Calculated properties

With r²SCAN, we obtain for cubic C6Fe21Mo2 in No. 225 a net magnetization of 1.49 μ_B/atom.

With r²SCAN, we obtain for monoclinic Cd2HgO3 in No. 12 an average volume per atom of 14.7 A^3/atom.

Calculations on orthorhombic CuGd2KSe4 in No. 63 with HSE06 yield a computed E_g (direct) of 1.90 eV.

With r²SCAN+rVV10, we obtain for cubic As2Sb2Th3 in No. 199 a D_calc of 9.45 g/cm³, an energy relative to competing phases of 46 meV per atom, a cohesive energy (E_coh) of 5.69 eV atom⁻¹ and a DOS(E_F) of 0.02 per eV per atom.

Calculations on the (010) surface of CaGe in Cmcm with r²SCAN yield a surface energy of 0.53 J/m2.

With r²SCAN, we obtain for the (01-18) facet of rhombohedral N4SrZr3 in No. 166 a surface energy of 1.19 J/m2.

Calculations on ScZrN2 in P4/mmm with GGA-PBEsol yield a ρ(300 K) of 9.6 μΩ·cm.

With r²SCAN, we obtain for the (010) facet of monoclinic Cu2HgSSiTe3 in No. 8 a surface energy of 0.41 J/m2.

With r²SCAN, we obtain for Dy2Hg3 in R-3m an average volume per atom of 24.6 A^3/atom.

With HSE06, we obtain for monoclinic Ag2GaInSe2Te2 in No. 5 a computed E_g (direct) of 1.11 eV.

With Meep, on r²SCAN, we obtain for HfNbFe4 in F-43m a wire-grid polarizer extinction ratio at 248 nm of 27.6 dB and a wire-grid transmittance T at λ = 248 nm of 49 %.

With the Bethe-Salpeter equation for an X-ray absorption spectrum (on r²SCAN's bands), we obtain for tetragonal Br2F4GeRb2 in No. 139 a F K-edge XANES first-peak cross section (BSE) of 1.51 Mb.

Calculations on the (001) facet of stannite-type CdCu2SiTe4 with r²SCAN yield a surface energy of 0.31 J/m2.

Calculations on sinhalite (AlBMgO4) with r²SCAN+rVV10 yield a κ_lat along the a axis at room temperature from the phonon Boltzmann equation in r2SCAN of 12.83 W/m·K, a lattice thermal conductivity along the b axis at room temperature (BTE, r2SCAN) of 23.91 W/m·K, a lattice thermal conductivity κ_L in the c direction at room temperature from the phonon BTE with the r2SCAN functional of 25.02 W/m·K, a phonon mean free path at 50% cumulative lattice thermal conductivity at room temperature (BTE, r2SCAN) of 49.4 nm, a direction-averaged phonon thermal conductivity of the isotopically pure crystal at room temperature from the Boltzmann transport equation with r2SCAN of 21.05 W/m·K and a 4-phonon to total scattering rate ratio for heat-carrying modes (phonon BTE, r2SCAN, 300 K) of 3.1 %.

With r²SCAN, we obtain for the (51-1) facet of monoclinic Fe8Ga2Ge in No. 12 a work function φ of 4.64 eV.

With r²SCAN, we obtain for orthorhombic LaRh5Si2 in No. 71 a net magnetization of 0.00 μ_B/atom.